Computed values

O vacancy in the vicinity of the a-SiO$_2$/a-Al$_2$O$_3$ interface, 6.1 Å into the amorphous SiO2 from interface 1, total charge 0, reaction: among the atoms of Si-Si + a free H atom, a step that forms Si-H by HISS (remark: one path at one site in one model; not checked against measurements) -> initial-state energy referenced to the neutral site and a free hydrogen atom 0.01 eV, E$_{final}$ (ref. neutral site + isolated H atom) -3.54 eV
V_O near the interfaces of SiO$_2$ on polar-terminated GaN, 6.1 Å into the amorphous SiO2 from interface 1, the Ga face, (0001), of GaN against SiO2, total charge 0, reaction: Si-Si + a free H atom → Si• + H-Si, or a bridge of H by HISS (remark: one path at one site in one model; the start is hardly a minimum; not checked against measurements) -> initial-state energy referenced to the neutral site and a free hydrogen atom 0.05 eV
regular Si-O bonding site near the all-amorphous interface of Y$_2$O$_3$ on SiO$_2$, 0.7 Å into the amorphous SiO2 from interface 1, total charge 0, reaction: among the atoms of Si-O + a free H atom, a step that breaks Y-O, Y-O and Si-O and forms Y-O, Y-O, Y-O and O-H by HSE06 hybrid DFT (remark: one path at one site in one model; an end point may not be fully relaxed; may include a change elsewhere in the stack; not checked against measurements) -> initial-state energy referenced to the neutral site and a free hydrogen atom 0.28 eV, E$_{final}$ (ref. neutral site + isolated H atom) -0.39 eV
an O vacancy near the interface of SiO2 on Si(110), 2.6 Å into the amorphous SiO2 from interface 1, total charge 0, reaction: Si-Si + a free H atom → Si• + H-Si, or a bridge of H by HISS (remark: one path at one site in one model; not checked against measurements) -> initial-state energy referenced to the neutral site and a free hydrogen atom 0.21 eV, energy of the transition state relative to the neutral site alone and a free H atom 2.00 eV, E$_{final}$ (ref. neutral site + isolated H atom) -0.99 eV